Calculated properties

With AM05, we obtain for the (101) surface of CaTaGe (P4/nmm) (3.6 Å film) (remark: doubtful: it includes the strain energy of another functional's geometry) a surface energy per unit area of 1.81 J m-2.
Calculations on S substituting for O (site 2 of 4) in Ba3ZrTa2O9 (P4/mmm) (1 in 18) with MS-PBEl yield a ΔE$_{sub}$ of 3.61 eV.
With GGA-PBEsol, we obtain for HfZr$_2$C$_3$(110) (No. 139) (d$_{slab}$ = 9.3 Å) a computed band gap E$_g$ of 0.00 eV.
Calculations on a Be$_{Mg}$ center (site 3 of 3) in Mg$_5$P$_8$ (No. 12) (substituted fraction x = 1/20) with HISS yield a computed largest eigenvalue gap in the neighborhood of the Fermi level of 1.579 eV and a computed energy gap between occupied and unoccupied states of 1.579 eV.